First-principles data

We ran DFT-PBEsol on Mo_Ta in orthorhombic tantalum iron arsenide TaFeAs (Pnma) (1 in 8) and found that its energy of substitution is 0.81 eV.

When trigonal tantalum chromium sulfide Ta₂CrS₆ (P3̄1m) is calculated with DFT-r2SCAN, the net spin moment is 0.22 μB per atom.

We ran DFT-r2SCAN on La4AlSbSeS (P-1) and found that its ΔH_f is -1.56 eV per atom.

We ran DFT-r2SCAN on the (112̄0) facet of rhombohedral intermetallic Ru₂PtNiAl₄ (R3̄m) (8.4 Å film) and found that its surface energy is 2.00 J/m2.

We ran MS1 on Vac_P⁰ (site 3 of 6) in monoclinic gallium aluminum phosphide Ga₂AlP₃ (Cm) (36-atom cell, from the pure elements) (remark: doubtful: it includes the strain energy of another functional's geometry) and found that its E_f is 3.91 eV.

When trigonal silver titanium hafnium sulfide Ag₂Ti₂HfS₆ (P3̄1m) is calculated with SCAN (remark: doubtful: it includes the strain energy of another functional's geometry), the ΔH_f is -1.23 eV per atom.

We ran DFT-r2SCAN on Vac_Sc⁰ in rhombohedral scandium indium gallium nitride ScInGa₂N₄ (R3̄m) (32-atom cell) and found that its average outward relaxation of the first-neighbor shell around the defect is 0.096 Å and its greatest distance moved by any host atom is 0.116 Å.

We ran DFT-PBEsol on Vac_Zn⁰ in cubic intermetallic LaScZn₄ (F4̄3m) (24-atom cell, from the pure elements) and found that its E_f is 1.42 eV.

When P_Se (next to 2 Hg and 2 Zn) in orthorhombic HgZn₂SSe₂ (Imm2) (1 in 10) is calculated with PET-OMat-S (machine-learned potential), the energy of substitution is 1.16 eV.

When a (010) film of MgCdHgS3 (about 8 Å thick ({100} on the underlying tetragonal axes), with Se for the outermost S) is calculated with WC, the EA is 4.03 eV.

When the (100) facet of tetragonal niobium vanadium boride NbVB (I4/mmm) (4.9 Å film) is calculated with r2SCAN+D3(BJ), the vacuum work function is 4.03 eV.

We ran DFT-r2SCAN on hexagonal intermetallic Mg₃Ir₃ZnGa₂ (P6̄2m) and found that its lattice parameter a is 7.289 Å and its length of lattice vector c is 2.878 Å.

We ran BLYP on a neutral P vacancy in YZrPSe (R3m) (28-atom cell, from the pure elements) (remark: doubtful: it includes the strain energy of another functional's geometry) and found that its E_f is 3.91 eV.

When monoclinic NiPSe₃ (C2/m) is calculated with r2SCAN+rVV10 (remark: not the ground state), the atomic volume is 21.6 Å3/atom.

We ran DFT-HSE06 on Cd_In in hexagonal Ni₃In (1 in 6) and found that its mean density of states in a window of roughly ±0.4 eV centred on E_F is 0.265 states/eV per atom, its near-E_F spin polarization is -12.93 % and its maximum site-projected spin moment is 0.802 μB.

We ran DFT-HSE06 on the (101̄0) facet of hexagonal intermetallic GdPdTl (P6̄2m) (6.7 Å film) and found that its net spin moment is 2.61 μB per atom.